Simulation summary

Compound & Method & Remark & Work function of the parted electrode [eV] & Unrelaxed work of separation [J/m²] \\
\hline
GaSc/a-HfO$_2$ gate stack & r2SCAN & a learned potential made the glass & 3.04 & 3.13 \\